Relaxed structures from a DFT study of randomly placed Cl atoms on Si sites in NiSi (Pnma); 12.0 per 100 lattice sites, or 24% of the Si sites

They can include metastable forms, forms that only their symmetry keeps from distorting, and reference structures, such as a clean host or a free molecule. Many lattices were held, and may come from another functional. Learned potentials proposed many of the starting structures, and made any amorphous part.

A periodic cell (23 Cl, 96 Ni and 73 Si atoms), relaxed in PBEsol with the lattice free:
192
Lattice="-0.0585 6.6566 -11.8774 -10.3078 -6.6047 -5.9611 -10.3208 6.6769 5.8984" pbc="T T T"
Ni -10.369 -0.838 -15.951
Si -11.961 0.821 -15.355
Cl -14.374 2.549 -14.515
Si -8.772 2.592 -14.424
Ni -10.308 0.602 -13.788
Ni -10.295 4.222 -13.668
Ni -5.145 4.268 -13.684
Ni -10.323 -2.292 -13.567
Ni -15.461 4.365 -13.57
Ni -12.891 0.71 -13.154
Ni -7.712 1.069 -13.224
Ni -7.752 4.169 -13.046
Ni -12.87 4.67 -13.036
Cl -11.968 2.684 -12.513
Si -11.55 -0.914 -12.364
Si -6.089 2.557 -12.405
Si -16.447 5.982 -12.339
Si -6.059 5.666 -12.194
Si -11.185 5.894 -12.216
Cl -9.493 1.019 -11.688
Si -14.617 0.846 -11.517
Si -4.204 4.091 -11.36
Si -14.581 4.314 -11.424
Si -9.39 4.267 -11.382
Si -9.572 -2.449 -11.332
Ni -7.811 2.57 -10.827
Ni -18.123 6.086 -10.818
Ni -12.947 -0.41 -10.677
Ni -2.606 5.714 -10.665
Ni -12.958 5.821 -10.693
Ni -7.757 5.768 -10.743
Ni -13.094 2.244 -10.626
Ni -7.929 -1.158 -10.327
Ni -15.613 2.553 -10.337
Ni -5.29 2.292 -10.165
Ni -10.336 2.559 -10.076
Ni -15.564 5.958 -10.069
Ni -10.291 6.063 -10.093
Ni -10.55 -0.857 -10.035
Ni -5.186 5.834 -10.034
Si -17.052 4.322 -9.582
Si -12.038 -2.519 -9.471
Cl -12.08 3.964 -9.512
Si -6.718 4.102 -9.527
Si -6.975 0.811 -9.396
Si -1.568 4.063 -9.408
Si -6.84 7.409 -9.375
Si -11.905 7.494 -9.392
Si -17.091 7.623 -9.419
Si -11.88 0.915 -9.211
Si -3.606 2.412 -8.658
Cl -13.954 9.436 -8.678
Si -8.704 2.511 -8.592
Si -8.664 5.808 -8.571
Si -18.962 5.966 -8.638
Si -13.733 -0.696 -8.517
Si -3.49 5.699 -8.46
Si -13.852 6.089 -8.532
Cl -8.846 9.296 -8.487
Si -8.986 -0.893 -8.387
Cl -14.669 2.706 -8.307
Ni -5.002 4.07 -8.021
Ni -15.373 7.689 -7.959
Ni -10.392 4.315 -7.945
Ni -10.336 -2.621 -7.754
Ni -5.189 0.823 -7.834
Ni -10.204 1.081 -7.755
Ni -15.315 0.632 -7.674
Ni -15.438 4.714 -7.695
Ni -10.237 7.321 -7.746
Ni -5.163 7.316 -7.746
Ni -7.699 4.118 -7.474
Ni -18.08 4.324 -7.447
Ni -10.189 10.816 -7.398
Ni -12.936 -2.354 -7.295
Ni -2.543 3.862 -7.274
Ni -7.775 0.584 -7.206
Ni -12.848 4.563 -7.061
Ni -12.657 7.37 -7.063
Ni -7.659 7.363 -7.125
Ni -7.851 -2.41 -6.981
Ni -12.71 0.885 -7.042
Ni -12.83 10.973 -6.991
Ni -7.554 10.862 -6.924
Si -11.38 2.719 -6.572
Cl -12.114 -4.251 -6.524
Cl -6.153 2.604 -6.508
Si -6.168 9.098 -6.481
Si -6.101 -0.873 -6.449
Cl -6.278 5.625 -6.432
Si -11.237 9.097 -6.4
Cl -11.498 -0.955 -6.28
Cl -17.037 2.62 -6.339
Si -11.131 5.795 -6.295
Cl -17.031 5.922 -6.292
Si -11.16 12.446 -6.233
Si -14.488 7.599 -5.769
Si -9.335 0.875 -5.551
Si -4.347 0.866 -5.553
Si -9.347 7.471 -5.591
Si -9.447 -5.702 -5.476
Si -14.717 -2.49 -5.533
Si -14.347 0.904 -5.526
Si -14.459 4.412 -5.512
Si -9.356 -2.62 -5.425
Cl -8.747 4.014 -5.445
Si -9.234 10.816 -5.357
Si -3.675 4.253 -5.344
Ni -13.004 2.798 -4.953
Ni -2.613 2.295 -4.875
Ni -12.926 9.13 -4.896
Ni -13.174 -1.099 -4.769
Ni -7.826 -0.73 -4.846
Ni -12.941 6.019 -4.787
Ni -7.728 9.034 -4.847
Ni -7.8 -4.172 -4.742
Ni -10.432 2.721 -4.553
Ni -7.777 6.027 -4.646
Ni -13.086 -3.989 -4.538
Ni -18.35 2.661 -4.546
Ni -5.264 2.81 -4.499
Ni -7.735 2.255 -4.364
Ni -10.336 9.053 -4.277
Ni -10.292 -0.989 -4.203
Ni -5.22 -0.905 -4.236
Ni -15.352 2.37 -4.153
Ni -15.421 6.235 -4.232
Ni -15.566 -0.388 -4.098
Ni -5.088 5.698 -4.128
Ni -10.428 6.084 -4.054
Ni -10.405 -4.078 -3.966
Ni -0.149 2.357 -4.048
Cl -16.571 4.263 -3.65
Cl -11.583 0.76 -3.501
Si -11.955 4.339 -3.543
Si -6.853 -2.402 -3.45
Si -1.69 0.779 -3.371
Si -6.617 7.412 -3.387
Si -11.973 7.583 -3.398
Si -11.95 -2.425 -3.317
Si -6.68 0.625 -3.336
Si -17.153 1.067 -3.339
Si -6.758 4.295 -3.324
Si -3.438 -0.928 -2.777
Si -8.733 -0.909 -2.584
Si -13.945 -0.759 -2.613
Cl -9.23 2.514 -2.634
Si -13.719 2.575 -2.642
Cl -4.49 2.389 -2.455
Si -13.891 5.949 -2.537
Si -8.675 5.903 -2.55
Cl -9.003 9.23 -2.492
Si -19.123 2.521 -2.404
Ni -10.352 4.434 -1.853
Ni -4.988 0.318 -1.804
Ni -15.422 1.06 -1.839
Ni -15.328 4.105 -1.765
Ni -10.288 7.469 -1.754
Ni -5.081 4.533 -1.736
Ni -10.14 0.796 -1.574
Ni -12.722 0.777 -1.464
Ni -12.826 4.258 -1.274
Ni -12.92 7.66 -1.257
Ni -7.573 0.338 -1.19
Ni -2.422 0.269 -1.217
Ni -7.607 7.309 -1.18
Ni -17.923 1.017 -1.052
Ni -7.638 4.46 -1.134
Si -11.33 2.581 -0.561
Cl -6.891 2.347 -0.519
Si -16.507 2.693 -0.45
Si -11.357 5.96 -0.512
Si -11.245 9.141 -0.445
Si -6.096 5.897 -0.277
Cl -14.093 0.964 0.329
Si -14.443 4.253 0.328
Si -9.424 4.327 0.32
Si -4.054 0.621 0.368
Si -9.119 0.82 0.447
Si -9.267 7.501 0.43
Ni -13.069 6.115 0.938
Ni -12.849 2.676 1.118
Ni -7.763 5.737 1.26
Ni -5.326 2.22 1.424
Ni -7.858 2.869 1.414
Ni -10.32 2.401 1.462
Ni -10.424 6.034 1.589
Ni -15.626 2.816 1.719
Si -6.295 4.221 2.319
Cl -11.332 4.214 2.595
Cl -8.695 5.748 3.425
Ni -10.257 7.396 4.1

A periodic cell (23 Cl, 96 Ni and 73 Si atoms), relaxed in PBEsol with the lattice free:
192
Lattice="0.0429 0.1268 -11.7381 -10.2383 -10.1179 0.1506 -10.2877 10.1679 -0.0747" pbc="T T T"
Cl -8.91 7.696 -11.639
Si -14.532 -2.337 -11.452
Cl -8.99 -5.79 -11.362
Si -9.263 -2.324 -11.35
Si -14.524 4.467 -11.313
Cl -13.884 -5.764 -11.152
Si -4.26 -2.325 -11.197
Si -19.396 0.848 -11.218
Si -9.33 0.895 -11.176
Si -4.067 0.898 -11.134
Si -9.143 4.19 -11.122
Ni -12.844 -3.785 -11.019
Cl -13.736 0.806 -11.025
Ni -17.775 -0.687 -10.757
Ni -17.971 2.627 -10.669
Ni -13.048 2.88 -10.664
Ni -13.078 6.29 -10.569
Ni -7.701 -3.891 -10.493
Ni -12.88 -1.159 -10.474
Ni -2.61 -0.851 -10.474
Ni -7.711 -0.7 -10.521
Ni -7.753 2.311 -10.453
Ni -7.707 5.873 -10.516
Ni -10.236 -4.013 -10.267
Ni -15.456 -3.904 -10.171
Ni -2.709 2.546 -10.2
Ni -15.559 2.823 -10.106
Ni -15.362 -0.782 -9.974
Ni -10.266 -0.8 -9.981
Ni -10.49 9.621 -9.955
Ni -5.239 -4.052 -9.924
Ni -10.223 2.608 -9.948
Ni -10.275 -7.954 -9.77
Ni -5.132 -0.705 -9.844
Ni -10.193 5.94 -9.772
Ni -5.185 2.216 -9.709
Si -16.922 0.972 -9.491
Cl -11.284 -5.851 -9.365
Si -6.781 -5.758 -9.331
Cl -11.609 -2.566 -9.26
Si -16.929 -2.382 -9.327
Si -6.72 -2.332 -9.172
Cl -6.045 4.29 -9.248
Si -11.826 7.719 -9.195
Cl -11.513 0.927 -9.057
Si -1.75 0.868 -9.065
Cl -11.651 4.213 -9.142
Si -6.746 0.78 -9.018
Si -18.837 -0.656 -8.667
Si -8.559 -7.685 -8.361
Si -14.062 2.7 -8.429
Si -13.887 6.104 -8.404
Si -8.743 -4.052 -8.345
Si -8.667 -0.797 -8.294
Si -8.543 6.086 -8.285
Cl -13.88 -4.107 -8.233
Si -3.48 -0.833 -8.248
Si -8.576 2.414 -8.243
Si -13.874 -0.755 -8.146
Si -3.529 2.507 -8.059
Ni -15.356 0.951 -7.887
Ni -15.425 4.404 -7.856
Ni -9.993 7.9 -7.933
Ni -9.968 4.075 -7.697
Ni -15.366 -2.488 -7.57
Ni -5.072 -2.373 -7.579
Ni -10.209 -9.26 -7.482
Ni -4.959 0.726 -7.541
Ni -10.2 -5.785 -7.389
Ni -10.196 -2.399 -7.428
Ni -17.734 0.728 -7.313
Ni -10.204 0.841 -7.277
Ni -5.098 4.42 -7.318
Ni -7.71 -5.94 -7.204
Ni -17.79 -2.063 -7.176
Ni -12.807 1.206 -7.182
Ni -12.842 4.072 -7.189
Ni -2.612 -2.427 -6.959
Ni -7.684 -2.322 -6.986
Ni -7.676 4.353 -7.016
Ni -7.706 0.678 -6.907
Ni -12.875 -2.45 -6.824
Ni -2.455 0.769 -6.826
Ni -12.721 -5.869 -6.716
Si -16.461 2.603 -6.604
Si -11.206 9.21 -6.472
Cl -6.526 -4.187 -6.35
Si -16.124 -0.679 -6.374
Cl -11.76 5.932 -6.26
Si -6.537 6.216 -6.325
Si -11.256 -7.5 -6.241
Si -11.169 -4.088 -6.193
Si -11.326 -0.853 -6.155
Si -6.026 -0.779 -6.163
Cl -6.493 2.611 -6.168
Si -11.156 2.682 -6.247
Cl -19.151 1.033 -5.653
Si -9.018 7.591 -5.671
Si -9.351 4.31 -5.467
Cl -14.478 4.42 -5.415
Si -9.225 -5.754 -5.332
Si -14.606 -2.482 -5.328
Si -9.326 -2.396 -5.294
Si -4.116 0.816 -5.298
Cl -14.378 -5.738 -5.214
Si -4.258 -2.39 -5.224
Si -9.262 0.94 -5.202
Cl -13.826 1.014 -5.21
Ni -17.951 -0.712 -4.822
Ni -7.665 -7.341 -4.705
Ni -12.784 -4.064 -4.663
Ni -2.601 -0.916 -4.694
Ni -2.629 2.548 -4.747
Ni -12.875 3.048 -4.702
Ni -13.015 -1.077 -4.619
Ni -7.738 -0.756 -4.621
Ni -7.734 -3.956 -4.489
Ni -7.868 5.706 -4.49
Ni -10.392 6.195 -4.468
Ni -7.868 2.73 -4.366
Ni -12.96 6.101 -4.358
Ni -10.32 8.889 -4.316
Ni -10.288 -7.286 -4.062
Ni -15.738 -4.024 -4.109
Ni -15.535 -0.747 -4.085
Ni -15.528 2.791 -4.071
Ni -10.349 2.807 -4.1
Ni -10.258 -4.108 -4.023
Ni -10.3 -0.826 -4.019
Ni -5.189 -0.632 -3.892
Ni -5.173 -4.014 -3.755
Ni -5.172 2.355 -3.848
Cl -0.867 0.766 -3.632
Si -17.103 -2.377 -3.511
Si -17.002 1.056 -3.538
Si -11.828 -5.822 -3.361
Si -6.747 -5.749 -3.352
Si -11.86 -2.466 -3.341
Si -6.685 -2.344 -3.262
Cl -11.472 0.985 -3.274
Si -6.826 0.931 -3.223
Si -11.851 4.375 -3.223
Si -11.948 7.744 -3.24
Si -6.657 4.166 -3.071
Si -18.843 -0.695 -2.664
Si -8.613 -7.532 -2.485
Si -13.906 -0.756 -2.466
Si -3.346 2.441 -2.536
Si -13.856 2.748 -2.459
Cl -9.254 5.929 -2.542
Cl -14.316 -4.348 -2.394
Si -8.59 -4.019 -2.391
Si -8.591 -0.764 -2.424
Si -3.491 -0.762 -2.403
Si -8.668 2.595 -2.259
Si -13.792 6.046 -2.276
Ni -15.37 1.033 -2.035
Ni -10.075 -5.699 -1.92
Ni -15.414 -2.431 -1.818
Ni -10.173 -2.317 -1.845
Ni -15.394 4.423 -1.789
Ni -10.177 8.031 -1.847
Ni -5.076 -2.379 -1.657
Ni -5.044 0.931 -1.667
Ni -4.996 3.804 -1.565
Ni -10.177 4.09 -1.594
Ni -10.039 -9.475 -1.536
Ni -10.213 0.809 -1.512
Ni -7.588 -5.837 -1.271
Ni -17.757 -2.181 -1.337
Ni -17.868 0.952 -1.254
Ni -12.824 0.996 -1.314
Ni -12.533 -5.857 -1.207
Ni -12.77 -2.296 -1.198
Ni -7.603 -2.375 -1.058
Ni -12.822 4.237 -1.081
Ni -2.574 -2.354 -1.011
Ni -7.7 0.845 -1.03
Ni -2.571 0.783 -1.04
Ni -7.455 4 -0.819
Si -11.196 -4.015 -0.75
Si -16.188 -0.629 -0.646
Si -16.315 2.609 -0.599
Si -6.339 6.007 -0.615
Si -6.124 -4.09 -0.433
Si -11.288 -0.849 -0.382
Si -6.063 -0.725 -0.362
Si -11.24 2.572 -0.351
Si -0.994 -0.785 -0.327
Cl -11.404 -7.714 -0.199
Si -6.058 2.311 -0.174
Cl -11.343 5.889 -0.104

A periodic cell (23 Cl, 96 Ni and 73 Si atoms), relaxed in PBEsol with the lattice free:
192
Lattice="5.1348 0.1127 -11.6759 10.4036 6.7515 5.8325 5.0983 -13.4441 0.1181" pbc="T T T"
Si 6.041 -2.484 -11.226
Ni 7.689 -4.088 -10.478
Ni 7.765 -0.962 -10.544
Ni 7.516 -7.291 -10.362
Ni 10.033 -10.773 -10.277
Ni 4.895 -0.918 -9.967
Ni 10.321 -4.089 -9.833
Ni 10.383 -7.184 -9.744
Si 8.695 -2.483 -9.159
Si 8.714 0.763 -9.203
Si 8.667 -5.697 -9.08
Cl 9.15 -9.084 -9.032
Si 6.817 -4.082 -8.314
Si 12.022 -3.975 -8.252
Si 11.894 -0.681 -8.288
Si 6.63 -7.304 -8.232
Si 11.871 2.564 -8.204
Ni 10.071 -12.333 -8.145
Si 11.934 -7.333 -8.123
Cl 6.179 -0.677 -8.142
Cl 11.695 -10.849 -8.036
Ni 10.345 -2.467 -7.671
Ni 10.468 -5.502 -7.627
Ni 5.18 -2.717 -7.643
Ni 10.333 0.94 -7.598
Ni 15.549 -5.923 -7.5
Ni 15.48 -9.156 -7.354
Ni 7.501 -9.167 -7.244
Ni 10.576 -8.913 -7.231
Ni 12.963 -2.156 -7.062
Ni 12.923 -5.786 -6.874
Ni 7.757 -5.571 -6.936
Ni 7.88 -2.526 -6.926
Ni 7.914 0.947 -6.896
Ni 12.906 0.954 -6.922
Ni 12.889 4.288 -6.933
Ni 12.992 -9.014 -6.726
Cl 8.878 -10.812 -6.324
Si 9.367 -0.787 -6.345
Si 14.619 -0.586 -6.31
Si 14.56 5.861 -6.32
Cl 8.794 -7.605 -6.19
Si 9.41 -4.078 -6.189
Cl 3.624 -0.577 -6.217
Si 9.384 2.615 -6.232
Si 14.488 2.612 -6.233
Si 14.489 -7.422 -6.116
Cl 14.205 -4.053 -6.125
Si 6.071 -2.481 -5.482
Si 16.543 1.105 -5.457
Si 11.117 -5.882 -5.384
Si 11.181 0.963 -5.382
Si 16.396 -5.93 -5.277
Si 6.146 -5.734 -5.341
Si 16.416 -2.2 -5.327
Si 11.205 4.252 -5.333
Si 6.07 -9.146 -5.196
Si 6.39 0.947 -5.198
Si 11.46 -9.128 -5.116
Cl 11.848 -2.473 -5.133
Ni 17.693 -4.097 -4.884
Ni 7.668 -0.933 -4.795
Ni 12.873 -0.404 -4.765
Ni 17.938 -7.637 -4.672
Ni 7.638 -3.962 -4.748
Ni 7.767 2.615 -4.656
Ni 12.82 2.626 -4.714
Ni 12.803 -7.291 -4.545
Ni 12.7 -4.547 -4.478
Ni 2.354 -0.703 -4.419
Ni 7.659 -10.657 -4.319
Ni 7.539 -7.727 -4.283
Ni 15.333 -4.218 -4.153
Ni 5.176 -0.569 -4.155
Ni 5.165 -4.141 -4.094
Ni 10.2 -0.681 -4.111
Ni 15.477 -0.391 -4.119
Ni 5.119 -7.247 -4.04
Ni 10.207 -4.253 -3.957
Ni 10.267 2.614 -4.01
Ni 15.492 2.601 -4.048
Ni 10.327 -10.843 -3.905
Ni 10.339 -7.661 -3.893
Ni 15.38 -7.476 -3.938
Si 18.823 -5.719 -3.748
Si 8.694 0.843 -3.454
Si 13.838 -9.087 -3.353
Si 8.76 -2.465 -3.429
Si 13.87 4.188 -3.384
Cl 3.862 -2.301 -3.349
Cl 14.403 -2.292 -3.27
Si 3.608 1.036 -3.316
Si 13.845 1.052 -3.342
Cl 8.939 -5.997 -3.187
Si 8.735 -9.218 -3.06
Si 13.861 -5.833 -3.105
Si 16.87 -4.127 -2.579
Si 6.757 -0.852 -2.567
Si 11.941 -0.592 -2.607
Si 17.123 -7.472 -2.495
Si 6.869 -4.07 -2.529
Si 6.812 2.492 -2.5
Si 11.928 2.622 -2.441
Si 11.938 -7.501 -2.311
Si 11.984 -4.188 -2.35
Si 6.827 -10.969 -2.232
Si 6.554 -7.597 -2.181
Ni 10.609 -2.375 -2.18
Ni 10.456 0.973 -1.87
Ni 10.501 4.469 -1.911
Ni 5.336 -5.572 -1.844
Ni 15.544 1.05 -1.764
Ni 5.253 0.786 -1.729
Ni 10.366 -9.285 -1.569
Ni 15.481 -5.894 -1.618
Ni 18.1 -5.688 -1.578
Ni 5.3 -2.6 -1.582
Ni 10.516 -5.878 -1.509
Ni 13.044 -2.232 -1.366
Ni 5.361 -9.55 -1.294
Ni 12.977 -9.174 -1.29
Ni 15.523 -2.476 -1.35
Ni 7.776 -2.386 -1.253
Ni 7.702 0.749 -1.268
Ni 2.803 0.785 -1.161
Ni 12.965 0.896 -1.165
Ni 12.982 4.225 -1.223
Ni 7.747 -5.948 -1.133
Ni 2.74 -5.543 -1.135
Ni 7.845 -9.149 -0.909
Ni 12.946 -5.881 -0.909
Ni 2.673 -2.713 -0.94
Cl 9.007 2.433 -0.489
Si 9.28 -10.997 -0.37
Cl 3.723 -7.569 -0.446
Si 14.353 -4.152 -0.375
Cl 9.224 -4.041 -0.414
Si 4.261 -0.939 -0.393
Cl 9.392 -0.864 -0.426
Si 14.62 -0.577 -0.367
Si 14.54 2.615 -0.413
Si 14.471 -7.595 -0.329
Si 9.377 -7.49 -0.303
Si 4.31 -4.186 -0.292
Si 11.283 4.24 0.328
Si 6.148 -5.772 0.441
Cl 11.594 -9.369 0.521
Cl 16.588 -5.665 0.54
Si 6.21 -2.536 0.548
Si 6.07 0.716 0.48
Si 11.4 1.099 0.461
Cl 11.949 -2.509 0.563
Cl 6.38 -12.603 0.67
Si 6.281 -9.132 0.728
Si 11.265 -5.921 0.71
Ni 12.906 -0.435 1.146
Ni 12.839 2.707 1.079
Ni 7.636 -7.317 1.179
Ni 7.721 -0.813 1.248
Ni 7.751 -10.917 1.275
Ni 12.821 -7.557 1.344
Ni 7.759 -4.171 1.325
Ni 12.817 -4.428 1.362
Ni 7.613 2.334 1.356
Ni 15.462 -4.233 1.847
Ni 5.132 -0.94 1.832
Ni 10.22 -0.448 1.764
Ni 5.055 2.211 1.8
Ni 10.088 5.49 1.761
Ni 10.146 -7.426 1.916
Ni 10.351 2.606 1.871
Ni 10.256 -4.257 2.121
Si 13.965 1.124 2.445
Cl 9.018 -9.345 2.524
Si 13.857 -5.956 2.577
Si 8.692 -5.846 2.638
Si 8.79 -2.423 2.558
Si 8.673 0.888 2.619
Si 8.607 4.043 2.585
Cl 14.486 -2.403 2.663
Cl 11.876 -0.876 3.18
Cl 11.696 5.918 3.309
Si 12.034 2.582 3.359
Si 11.875 -7.627 3.465
Si 11.955 -4.354 3.573
Ni 15.432 -5.812 4.142
Ni 10.473 -2.415 4.103
Ni 10.405 1.04 4.089
Ni 10.335 4.003 4.109
Ni 12.876 -2.625 4.749
Ni 12.92 -6.144 4.834
Si 14.245 -4.323 5.301
